Calculated properties

Calculations on Pb substituting for Zr in Sc2ZrN3 (P-3m1) (1 in 4) with r²SCAN yield an electronic density of states near the Fermi level (within about 0.4 eV) of 0.180 states/eV per atom. Calculations on a neutral tungsten vacancy (V(W)) (next to 4 Ta, 3 Ti and 1 W) in TiTaW2 (P-3m1) (36-atom cell) with HSE yield an electronic density of states near the Fermi level (within about 0.4 eV) of 0.837 states/eV per atom. Calculations on a neutral ruthenium vacancy (V(Ru)) in TaRuCo2 (I4/mmm) (32-atom cell) with BEEF-vdW yield an electronic density of states near the Fermi level (within about 0.4 eV) of 1.189 states/eV per atom. With GGA-PBEsol, we obtain for Ba3SrAg4As2Sb2 (Cm) an electronic density of states near the Fermi level (within about 0.4 eV) of 0.158 states/eV per atom and an energy of mixing ΔE_mix (reference states: Ba2Ag2AsSb and Sr2Ag2AsSb, both in space group P-6m2) of 2.788 meV/atom.